Calculated properties

Crystal & Space group & Theory & Remark & Formation energy per atom [eV/atom] \\
\hline
Rb$_2$MnCu$_2$Te$_4$ & C2/m, #12 & GGA-PBEsol & - & -0.43 \\
CsSnFBr$_2$ & P2$_1$/m, #11 & HSE & - & -1.76 \\
Sb$_2$CrS$_6$ & C2/m, #12 & PET-OMat-S (machine-learned potential) & doubtful: it includes the strain energy of another functional's geometry & -0.28 \\
YSc$_2$Ti$_3$Pt$_3$ & Amm2, #38 & r²SCAN & - & -0.92 \\